Formula, Space group, Case, Theory, Remark, Surface energy γ [J/m2]
orthorhombic NiGe, Pnma, "(010) surface, 3.4 Å film", LDA, doubtful: it includes the strain energy of another functional's geometry, 1.66